Q: What does LAK on r2SCAN geometries give for an O atom (bonded to 1 In, 1 Ga and 1 Zn; 3.78 Å from the defect) at interstitial H (charge +1; as a hydroxyl; nearest metals Ga at 2.4 Å, Zn at 2.5 Å, In at 2.7 Å, Ga at 2.8 Å and In at 3.1 Å) in non-crystalline InGaZnO₄ (remark: such values missed their lab check; a learned potential made the glass)?
A: The oxygen-17 quadrupolar coupling C_Q is -5.34 MHz.

Task: estimate the r²SCAN result for an O atom (bonded to 2 In and 1 Zn; to 2 In and 2 Zn without the defect; 2.94 Å from the defect) at interstitial H (charge -1; as H on metal; nearest metals Zn at 1.6 Å, Zn at 1.7 Å, In at 2.7 Å, In at 3.4 Å and Ga at 3.6 Å) in amorphous In-Ga-Zn oxide (In:Ga:Zn = 5:1:6) (remark: not checked against measurements; a learned potential made the glass; usually not the lowest form at this charge; includes a lasting rearrangement of the glass; without the cell's charged background, about 0.2 eV higher per unit of positive charge; with the core hole its sign may differ).
Answer: initial-state oxygen 1s core-electron binding energy minus its mean value in the film without defects 0.11 eV and initial-state O 1s core-level binding energy shift relative to the same atom in the defect-free structure -0.17 eV

Q: What does r2SCAN-D4//PBE0-D3(BJ) give for the gas-phase reaction Te(tBu)2 + NH3 → Te(tBu)(NH2) + isobutane (remark: not checked against measurements)?
A: The reaction enthalpy at 298 K is 7.4 kJ/mol.

Task: estimate the CCSD(T)//ωB97X-D3(BJ) result for the ionizing collision of an electron with a free Mg(CF₃)Cl molecule producing Mg(CF₃) + Cl⁺ + 2e (remark: not checked against measurements).
Answer: thermodynamic threshold energy at 0 K 17.65 eV

Task: estimate the ωB97X-D3(BJ) result for gaseous HfCl4(NMe3)⁻ (doublet, anion of: tetrachloro(trimethylamine)hafnium).
Answer: maximum Hirshfeld atomic spin population for Cl 0.07 and Hirshfeld spin population on the trimethylamine ligand 0.07

Task: estimate the optB88-vdW//rev-vdW-DF2 result for the reaction RhO(hfac)* → Rh(hfac)* + O* on Rh(211) (hfac: hexafluoroacetylacetonate) (remark: the same calculation in rev-vdW-DF2 missed its lab check; the barrier may be far too high, as the path may not begin at the reactant's lowest pose; no saddle was found on the path).
Answer: peak energy of the proposed reaction pathway with respect to the adsorbed reactant 0.61 eV

Q: What does r²SCAN give for the Σ5 (310)[001] symmetric tilt grain boundary in diamond-cubic Ge?
A: The closest Ge-Ge contact distance is 2.42 Å.

Task: estimate the ωB97X-D3(BJ) result for gaseous HOBr⁻ (doublet, in loosely held pieces, anion of: hypobromous acid).
Answer: vibrational zero-point energy 0.276 eV

Task: estimate the GGA-PBEsol result for wurtzite-structure GaN containing 4.17 at.% zinc and 2.08 at.% niobium relative to total cations (stress-free, one quasi-random Ga45Zn2NbN48 cell) (remark: not checked against measurements).
Answer: longitudinal bulk acoustic wave velocity along the c axis, open circuit 7.78 km s⁻¹

Q: What does ωB97M-V/SMD//B3LYP-D4 give for the fifth transition state in the aqueous cleavage of the Si-N bond of Si(NH2)2F-NHSiH3 (a cluster model of silicon nitride) by acid hydrolysis with H3O⁺ (6 further explicit waters, etchant at 1 mol/L, associative path; at this point: H transfer)?
A: The Wiberg index of the scissile Si–N bond to the leaving group is 0.62, the q_IAO(central Si) is 1.80 e and the IAO charge q(N) of the leaving atom is -1.16 e.

Q: What does r2SCAN+rVV10 give for an MFM capacitor at 0 V (ferroelectric: tetragonal P4mm PbTiO₃ (001), both electrodes: Pt (001)) (17 cation planes thick, ending in TiO2, at -2% biaxial strain, fcc Pt strained to fit the film, abrupt single-domain model) (remark: the same calculation in HSE06 missed its lab check)?
A: The EC − EF at the interface that the polarisation points away from is 1.24 eV, the Schottky barrier for electrons ΦBn (P toward the contact) is 1.46 eV, the p-type SBH (polarization away from the interface) is 0.86 eV and the p-type SBH (polarization into the interface) is 0.64 eV.

Task: estimate the PBE0-D3(BJ) result for gaseous Zr(NMe2)(OiPr)3.
Answer: dipole moment 0.54 D, HOMO eigenvalue -5.97 eV, calculated ε_LUMO − ε_HOMO 5.70 eV, zero-point vibrational energy 983.2 kJ/mol, standard-state entropy at 298 K 702 J/(mol K) and harmonic frequency of the mode with the highest IR intensity 1196 cm⁻¹